{"formula": "Ba4SnP", "sg": "P4/mmm, no. 123", "case": "Vac_{Sn} (q = 0) defect, calculated in a cell of 24 atoms", "xc": "r2SCAN", "DOS within ~0.4 eV of E_F [states/eV per atom]": 0.682}